Computed values

[ωB97M-V/SMD//B3LYP-D4] TS1 structure for attack of HCl on Ge(OH)3-OGeH3 (a molecular model of GeO2) leading to Ge–O cleavage in water, 3 further explicit waters, etchant at 1 mol/L, its parts already together, associative path; at this point: Ge-Cl forms and H transfer: Wiberg bond index of the Ge–O bond to the leaving group = 0.56, IAO partial charge of the central Ge = 1.63 e, IAO charge q(O) of the leaving atom = -0.84 e, Ge-Cl Wiberg bond order (forming bond) = 0.50
[ωB97M-V/SMD//B3LYP-D4] intermediate in the aqueous cleavage of the Ge-O bond of Ge(OH)3-OSi(OH)3 (a cluster model of SiGe's oxide) by OH⁻, 3 further explicit waters, etchant at 1 mol/L, associative path; at this point: adduct: Wiberg bond index of the Ge–O bond to the leaving group = 0.52, IAO partial charge of the central Ge = 1.72 e, IAO charge q(O) of the leaving atom = -1.00 e
[ωB97M-V/SMD//B3LYP-D4] the intermediate in the aqueous cleavage of the Ge-O bond of Ge(OH)3-OGeH3 (a cluster model of GeO2) by HCl, 3 further explicit waters, etchant at 1 mol/L, its parts already together, associative path; at this point: adduct: Wiberg bond index of the Ge–O bond to the leaving group = 0.48, IAO partial charge of the central Ge = 1.62 e, IAO charge q(O) of the leaving atom = -0.79 e, bond order (Wiberg) of the new Ge–Cl linkage = 0.58
[ωB97M-V/SMD//B3LYP-D4] first intermediate in the aqueous cleavage of the Ge-O bond of Ge(OH)2F-OSiH3 (a cluster model of SiGe's oxide) by HF with H3O⁺, 3 further explicit waters, etchant at 1 mol/L, its parts already together, associative path; at this point: adduct: Wiberg bond index of the Ge–O bond to the leaving group = 0.64, IAO partial charge of the central Ge = 1.82 e, IAO charge q(O) of the leaving atom = -0.95 e